With r²SCAN+rVV10, we obtain for C18H34B2FeN2 (space group P-1) an effective electron mass at 6° to the c direction of 1.9 m_e, a conduction-band effective mass at 23° from [111] of 5.9 m_e and a conduction-band effective mass at 24° from the a axis of 16 m_e.
With r²SCAN, we obtain for Ti3Ta3Ir2 (space group R32) a CIE 1976 lightness of 84, a CIE a* of -2, a colour coordinate b* of 0.00 and a C* value in CIELAB color space of 2.